Simulation summary

Calculations on Sn5La2 (space group Cmmm) (r2SCAN structure, axes a < c < b) with r2SCAN meta-GGA yield a product ρλ of resistivity and mean free path (constant mean free path, along a) of 21.5 ×10⁻¹⁶ Ω m², a product ρλ of resistivity and mean free path (constant mean free path, along b) of 43.0 ×10⁻¹⁶ Ω m², a product ρλ of resistivity and mean free path (constant mean free path, along c) of 23.9 ×10⁻¹⁶ Ω m² and a product ρλ of resistivity and mean free path (constant mean free path, from the conductivity's mean over directions) of 26.9 ×10⁻¹⁶ Ω m².
With LAK, we obtain for V2GeC (space group P63/mmc) (r2SCAN structure) a product ρλ of resistivity and mean free path (constant mean free path, along a) of 12.6 ×10⁻¹⁶ Ω m², a product ρλ of resistivity and mean free path (constant mean free path, along c) of 11.2 ×10⁻¹⁶ Ω m² and a product ρλ of resistivity and mean free path (constant mean free path, from the conductivity's mean over directions) of 12.1 ×10⁻¹⁶ Ω m².
With r2SCAN meta-GGA, we obtain for D024 Pt3Hf (r2SCAN structure) a product ρλ of resistivity and mean free path (constant mean free path, along a) of 94.6 ×10⁻¹⁶ Ω m², a product ρλ of resistivity and mean free path (constant mean free path, along c) of 47.5 ×10⁻¹⁶ Ω m² and a product ρλ of resistivity and mean free path (constant mean free path, from the conductivity's mean over directions) of 71.1 ×10⁻¹⁶ Ω m².
With r2SCAN meta-GGA, we obtain for D019 Al3La (r2SCAN structure) a product ρλ of resistivity and mean free path (constant mean free path, along a) of 38.1 ×10⁻¹⁶ Ω m², a product ρλ of resistivity and mean free path (constant mean free path, along c) of 12.9 ×10⁻¹⁶ Ω m² and a product ρλ of resistivity and mean free path (constant mean free path, from the conductivity's mean over directions) of 23.1 ×10⁻¹⁶ Ω m².
Calculations on Al3Pt2 (space group P-3m1) (r2SCAN structure) with HSE06 hybrid DFT yield a product ρλ of resistivity and mean free path (constant mean free path, along a) of 14.3 ×10⁻¹⁶ Ω m², a product ρλ of resistivity and mean free path (constant mean free path, along c) of 28.3 ×10⁻¹⁶ Ω m² and a product ρλ of resistivity and mean free path (constant mean free path, from the conductivity's mean over directions) of 17.1 ×10⁻¹⁶ Ω m².
Calculations on TiAl3-type Pd3Ta (r2SCAN structure) with LAK yield a product ρλ of resistivity and mean free path (constant mean free path, along a) of 13.7 ×10⁻¹⁶ Ω m², a product ρλ of resistivity and mean free path (constant mean free path, along c) of 18.1 ×10⁻¹⁶ Ω m² and a product ρλ of resistivity and mean free path (constant mean free path, from the conductivity's mean over directions) of 14.9 ×10⁻¹⁶ Ω m².
Calculations on Ir3LaGe2 (space group P6/mmm) (r2SCAN structure) with r2SCAN meta-GGA yield a product ρλ of resistivity and mean free path (constant mean free path, along a) of 39.0 ×10⁻¹⁶ Ω m², a product ρλ of resistivity and mean free path (constant mean free path, along c) of 7.88 ×10⁻¹⁶ Ω m² and a product ρλ of resistivity and mean free path (constant mean free path, from the conductivity's mean over directions) of 16.8 ×10⁻¹⁶ Ω m².
Calculations on Heusler AlHfCu2 (space group Fm-3m) with TASK (remark: not checked against measurements) yield a product ρλ of resistivity and mean free path (constant mean free path) of 11.9 ×10⁻¹⁶ Ω m².
With DFT (PBEsol), we obtain for Pd2Si (space group P-62m) (r2SCAN structure) a product ρλ of resistivity and mean free path (constant mean free path, along a) of 22.5 ×10⁻¹⁶ Ω m², a product ρλ of resistivity and mean free path (constant mean free path, along c) of 14.4 ×10⁻¹⁶ Ω m² and a product ρλ of resistivity and mean free path (constant mean free path, from the conductivity's mean over directions) of 18.9 ×10⁻¹⁶ Ω m².
With r2SCAN meta-GGA, we obtain for CdHf (space group P4/nmm) (r2SCAN structure) a product ρλ of resistivity and mean free path (constant mean free path, along a) of 14.2 ×10⁻¹⁶ Ω m², a product ρλ of resistivity and mean free path (constant mean free path, along c) of 18.5 ×10⁻¹⁶ Ω m² and a product ρλ of resistivity and mean free path (constant mean free path, from the conductivity's mean over directions) of 15.4 ×10⁻¹⁶ Ω m².
Calculations on Sn3AlZr5 (space group P63/mcm) (r2SCAN structure) with r2SCAN + SOC yield a product ρλ of resistivity and mean free path (constant mean free path, along a) of 38.3 ×10⁻¹⁶ Ω m², a product ρλ of resistivity and mean free path (constant mean free path, along c) of 12.5 ×10⁻¹⁶ Ω m² and a product ρλ of resistivity and mean free path (constant mean free path, from the conductivity's mean over directions) of 22.7 ×10⁻¹⁶ Ω m².
Calculations on RhNiP (space group P-62m) (r2SCAN structure) with r2SCAN meta-GGA yield a product ρλ of resistivity and mean free path (constant mean free path, along a) of 18.1 ×10⁻¹⁶ Ω m², a product ρλ of resistivity and mean free path (constant mean free path, along c) of 18.4 ×10⁻¹⁶ Ω m² and a product ρλ of resistivity and mean free path (constant mean free path, from the conductivity's mean over directions) of 18.2 ×10⁻¹⁶ Ω m².
Calculations on BaSb3 (space group C2/m) (r2SCAN structure, axes c < b < a) with DFT (PBEsol) (remark: without dispersion, so weakly bound layers or chains may lie too far apart) yield a product ρλ of resistivity and mean free path (constant mean free path, from the conductivity's mean over directions) of 92.3 ×10⁻¹⁶ Ω m².
Calculations on Heusler AlScAu2 with DFT (PBEsol) (remark: not checked against measurements; the phonons aren't converged; the lattice has imaginary phonons at 295 K in one or more functionals) yield a product ρλ of resistivity and mean free path (constant mean free path) of 10.2 ×10⁻¹⁶ Ω m².
Calculations on Ru3LaB2 (space group P6/mmm) (r2SCAN structure) with r2SCAN meta-GGA yield a product ρλ of resistivity and mean free path (constant mean free path, along a) of 11.9 ×10⁻¹⁶ Ω m², a product ρλ of resistivity and mean free path (constant mean free path, along c) of 8.71 ×10⁻¹⁶ Ω m² and a product ρλ of resistivity and mean free path (constant mean free path, from the conductivity's mean over directions) of 10.6 ×10⁻¹⁶ Ω m².
Calculations on Mo2CoB2 (space group Immm) (r2SCAN structure, axes a < b < c) with DFT (PBEsol) yield a product ρλ of resistivity and mean free path (constant mean free path, along a) of 10.5 ×10⁻¹⁶ Ω m², a product ρλ of resistivity and mean free path (constant mean free path, along b) of 8.87 ×10⁻¹⁶ Ω m², a product ρλ of resistivity and mean free path (constant mean free path, along c) of 14.0 ×10⁻¹⁶ Ω m² and a product ρλ of resistivity and mean free path (constant mean free path, from the conductivity's mean over directions) of 10.7 ×10⁻¹⁶ Ω m².
With r2SCAN + SOC, we obtain for Os (space group P63/mmc) (remark: not checked against measurements) a product ρλ of resistivity and mean free path (constant mean free path, along a) of 6.90 ×10⁻¹⁶ Ω m², a product ρλ of resistivity and mean free path (constant mean free path, along c) of 4.50 ×10⁻¹⁶ Ω m² and a product ρλ of resistivity and mean free path (constant mean free path, averaged over directions) of 5.86 ×10⁻¹⁶ Ω m².
With HSE06 hybrid DFT, we obtain for AgCu4Zr (space group F-43m) (r2SCAN structure) a product ρλ of resistivity and mean free path (constant mean free path) of 11.3 ×10⁻¹⁶ Ω m².
Calculations on Ag2SrGe2 (space group I4/mmm) with LAK (remark: not checked against measurements) yield a product ρλ of resistivity and mean free path (constant mean free path, along a) of 18.6 ×10⁻¹⁶ Ω m², a product ρλ of resistivity and mean free path (constant mean free path, along c) of 13.1 ×10⁻¹⁶ Ω m² and a product ρλ of resistivity and mean free path (constant mean free path, averaged over directions) of 16.3 ×10⁻¹⁶ Ω m².
With r2SCAN + SOC, we obtain for C15 ScIr2 (space group Fd-3m) (r2SCAN structure) (remark: the lattice has imaginary phonons at 295 K in one or more functionals) a product ρλ of resistivity and mean free path (constant mean free path) of 26.0 ×10⁻¹⁶ Ω m².
Calculations on Zr3As2 (space group Pnma) (r2SCAN structure, axes b < c < a) with r2SCAN meta-GGA yield a product ρλ of resistivity and mean free path (constant mean free path, along a) of 31.8 ×10⁻¹⁶ Ω m², a product ρλ of resistivity and mean free path (constant mean free path, along b) of 39.1 ×10⁻¹⁶ Ω m², a product ρλ of resistivity and mean free path (constant mean free path, along c) of 26.2 ×10⁻¹⁶ Ω m² and a product ρλ of resistivity and mean free path (constant mean free path, from the conductivity's mean over directions) of 31.5 ×10⁻¹⁶ Ω m².
With r2SCAN meta-GGA, we obtain for AuCu3-type Pd3Y (r2SCAN structure) a product ρλ of resistivity and mean free path (constant mean free path) of 16.6 ×10⁻¹⁶ Ω m².
With r2SCAN meta-GGA, we obtain for B2 PdBe (space group Pm-3m) (remark: not checked against measurements; the lattice has imaginary phonons at 295 K in one or more functionals) a product ρλ of resistivity and mean free path (constant mean free path) of 7.97 ×10⁻¹⁶ Ω m².
Calculations on MoSi2-type Ti2Pd (space group I4/mmm) (r2SCAN structure) with r2SCAN + SOC yield a product ρλ of resistivity and mean free path (constant mean free path, along a) of 10.1 ×10⁻¹⁶ Ω m², a product ρλ of resistivity and mean free path (constant mean free path, along c) of 14.3 ×10⁻¹⁶ Ω m² and a product ρλ of resistivity and mean free path (constant mean free path, from the conductivity's mean over directions) of 11.2 ×10⁻¹⁶ Ω m².